DFT results

When a surface Ga atom (bonded to 3 As, and to O of the adsorbate; 0.6 Å below the adsorbate-free surface's top heavy atom) beside intact adsorbed MoO2Cl2 on clean (110)-oriented In0.5Ga0.5As surface (surface concentration Γ = 0.69 nm⁻²) is calculated with r2SCAN+rVV10 (remark: the alloy is an ordered stand-in), the minimum Ga–As bond length is 2.45 Å, the d_max(Ga–As) is 2.46 Å and the gallium–oxygen bond distance to the adsorbate is 2.06 Å.
We ran r2SCAN+rVV10 on a surface Ga atom (bonded to 3 As, and to N of the adsorbate; 0.2 Å below the adsorbate-free surface's top heavy atom) beside intact adsorbed SiMe3(NHSiMe3) on clean (110)-oriented GaAs surface (surface concentration Γ = 0.74 nm⁻²) and found that its minimum Ga–As bond length is 2.46 Å, its d_max(Ga–As) is 2.49 Å and its gallium–nitrogen bond distance to the adsorbate is 2.24 Å.